Computed values

1. [Ru(CH3N5)(OH)2(H2O)3]⁺(aq), octahedral, doublet, ligand bound by 1 ring N, protonated at ring N; ligand, in any protonation state: 5-aminotetrazolate: ωB97M-V/SMD//B3LYP-D4 with no outer waters Ru–ligand Wiberg bond order (ring N donor) 0.45, minimum ruthenium–hydroxide Wiberg bond index 0.64, max Wiberg BO for Ru–hydroxo bonds 0.70, lowest Ru–OH2 Wiberg bond index 0.25, highest WBI among the Ru–H2O bonds 0.26
2. aqueous-phase [Ru(C3H4N2)(OH)(H2O)4]2+, octahedral, doublet, ligand bound by 1 ring N, protonated at ring N; ligand, in any protonation state: pyrazole: ωB97M-V/SMD//B3LYP-D4 with no outer waters Ru–ligand Wiberg bond order (ring N donor) 0.52, ruthenium–hydroxo Wiberg bond order (WBO) 0.79, lowest Ru–OH2 Wiberg bond index 0.27, highest WBI among the Ru–H2O bonds 0.32
3. aqueous species Ru(C5H5N)(H2O)5³⁺, octahedral, doublet, ligand bound by 1 ring N; ligand, in any protonation state: pyridine: ωB97M-V/SMD//B3LYP-D4 with no outer waters Ru–ligand Wiberg bond order (ring N donor) 0.49, lowest Ru–OH2 Wiberg bond index 0.28, highest WBI among the Ru–H2O bonds 0.41
4. aqueous [Ru(C3H4N2)(H2O)5]²⁺, octahedral, singlet, ligand bound by 1 ring N, protonated at ring N; ligand, in any protonation state: pyrazole: ωB97M-V/SMD//B3LYP-D4 with no outer waters Ru–ligand Wiberg bond order (ring N donor) 0.47, lowest Ru–OH2 Wiberg bond index 0.24, highest WBI among the Ru–H2O bonds 0.29